Simulation summary

LC-ωPBE-D3(BJ)/SMD//B3LYP-D4 gives In-O bond scission in In(OH)2(H2O)-OSi(OH)3 (In silicate cluster model) by aqueous HF in the presence of H3O⁺ (extra explicit H2O: 3, etchant: 1 mol/L, preassociated, pathway: metal binds incoming ligand first) (remark: this method missed its lab check; includes the metal's uptake of water; the metal may hold too few waters; forms with a further bridge, which can be much lower, were left out) a Gibbs energy of the product complex relative to the separated reactants (25 °C) of -88.1 kJ/mol.